{"formula": "beta-mercuric chromate", "xc": "r2SCAN", "Fröhlich electron–LO-phonon coupling constant α for the conduction band": 3.40, "electron Fröhlich polaron binding energy E_pol [meV]": 145.1, "dimensionless Fröhlich parameter α (holes)": 2.92, "large hole polaron binding energy [meV]": 119.6, "mode-averaged longitudinal polar-optical phonon energy [meV]": 39, "electronic dielectric constant used for the polaron calculation": 4.67}
{"formula": "ZrMnGe", "sg": "Pnma", "xc": "r2SCAN", "transport spin polarization [%]": 0.0, "lowest intraband plasma frequency over all polarization directions [eV]": 1.11, "intraband plasma frequency maximised over crystal directions [eV]": 1.70, "ρλ [10⁻¹⁶ Ω m²]": 58.0, "ρ × λ (best axis) [10⁻¹⁶ Ω m²]": 43.1, "ρ_0λ along the worst transport axis [10⁻¹⁶ Ω m²]": 90.2}
{"formula": "LiIr2Zn2", "sg": "R-3m", "case": "wavelength: 517, thickness: 10", "xc": "r2SCAN+rVV10", "b* value": -3, "C* value in CIELAB colour space": 5, "solar-weighted absorptance of a planar surface [%]": 40, "visible light transmittance of a film 10 nm thick [%]": 14, "width of the photon-energy interval showing hyperbolic behaviour [eV]": 0.06, "variation of reflectance R with polarisation at 517 nm [points]": 3}
{"formula": "ZnBeGe2O6", "sg": "C222", "xc": "r2SCAN", "volume per atom [Å^3/atom]": 13.8}
{"formula": "zirconium dibromide", "sg": "P63/mmc", "measured": "ZrBr2 (phase not stated): density 5 g/cm³", "xc": "rev-vdW-DF2", "volumetric mass density [g/cm^3]": 5.61, "energy relative to competing phases [meV per atom]": -77}
{"formula": "Sr2MnZnSb2F2", "sg": "P-4m2", "xc": "r2SCAN", "electron effective mass for density of states calculations [m₀]": 0.84, "lightest principal electron mass [m₀]": 0.36, "heaviest principal electron mass [m₀]": 2.72, "splitting between the lowest and next conduction bands at the conduction band minimum [eV]": 0.04, "density of states effective mass of holes m_dh [m₀]": 1.01, "minimum eigenvalue of the hole effective-mass tensor [m₀]": 0.24}
{"formula": "Cu4SI2", "sg": "C2", "xc": "r2SCAN+D4", "formation enthalpy [eV per atom]": -0.15}
{"formula": "Cs2TiO3", "sg": "Cmcm", "xc": "r2SCAN", "maximum phonon frequency ω_max at the Gamma point (no NAC) [1/cm]": 843, "dominant Raman peak position (120–400 cm⁻¹ window) [1/cm]": 196, "scattering efficiency S of the strongest band at Raman shifts from 120 to 400 cm⁻¹ [10⁻⁹ per cm and steradian]": 81.0, "combined scattering efficiency of all Raman peaks from 120 to 400 cm⁻¹ (longitudinal optical phonons omitted) [10⁻⁹ per cm and steradian]": 181.7, "fraction of the full spectrum's integrated Raman intensity due to the strongest line from 120 to 400 cm⁻¹ [%]": 20}
{"formula": "TiCu2Zn", "sg": "Fm-3m", "xc": "r2SCAN+rVV10", "calculated band-gap energy [eV]": 0.00}
{"formula": "Sc2Nb2C3", "sg": "R-3m", "xc": "r2SCAN+rVV10, from the Fermi surface", "average unscreened plasma frequency [eV]": 3.38}
{"formula": "CaLu2O4", "sg": "Pnma", "measured": "density 8.09 g/cm³ (CaFe2O4 type, single crystal, X-ray diffraction)", "xc": "r2SCAN", "volumetric mass density [g/cm^3]": 8.20, "energy relative to competing phases [meV per atom]": 32, "E_coh per atom [eV per atom]": 6.80}
{"formula": "YSc2Te3", "sg": "P63/mmc", "xc": "r2SCAN", "volumetric mass density [g/cm^3]": 5.81, "energy relative to competing phases [meV per atom]": 34, "E_coh per atom [eV per atom]": 4.54, "density of states at the Fermi energy [per eV per atom]": 0.69}
{"formula": "NaCa3SbO6", "sg": "R-3c", "xc": "r2SCAN", "calculated band-gap energy [eV]": 4.12}
{"formula": "Ba4PtHg3", "sg": "Im-3m", "xc": "r2SCAN+rVV10", "width of the photon-energy interval showing hyperbolic behaviour [eV]": 0.00, "C* value in CIELAB colour space": 9, "L* value": 71, "CIELAB a*": -7, "b* value": -6, "lowest of the three principal plasma energies [eV]": 4.64}
{"formula": "Rb2AgInBr6", "sg": "Fm-3m", "xc": "r2SCAN+rVV10", "net magnetization [μB/atom]": 0.00}
{"formula": "Th2TeSe", "sg": "P4/mmm", "xc": "r2SCAN", "volume per atom [Å^3/atom]": 26.7}